Computed values

## reaction Pt(Cp)* + O* → Pt(cyclo[CCHCHCHCH])* + OH* on Pt(111)
optB88-vdW//rev-vdW-DF2 results
remark: the same calculation in rev-vdW-DF2 missed its lab check
activation barrier from the separately adsorbed reactants: 1.19 eV

## the reaction Ir(C2H4)2(acac)* + H* → Ir(C2H4)2* + Hacac* on Ir(211) precovered with 5.5 H per nm², 1.82 nm² cell, Hacac: acetylacetone (enol), acac: acetylacetonate
rev-vdW-DF2 results
remark: this method missed its lab check on clean surfaces' barriers; the barrier may be too low, as DFT didn't follow the whole path; DFT didn't follow the whole path
activation barrier from the separately adsorbed reactants: 0.80 eV